Simulation summary

1. InGa2AlO6 (space group R-3), (11-20) face, 10.3 Å film: PBEsol+D3 ionization potential 7.35 eV
2. Ag8In2Ga (space group C2/m): DFT (PBEsol) DOS within ~0.4 eV of EF 0.274 states/eV per atom, excess enthalpy over a mechanical mixture of C2/m Ag8In3 and C2/m Ag8Ga3 4.832 meV per atom